r2SCAN+rVV10 run on monoclinic ZnC2O4N4H6 (zinc hydrazinecarboxylate) (Pc) finished: net magnetic moment μ = 0.00 μ_B/atom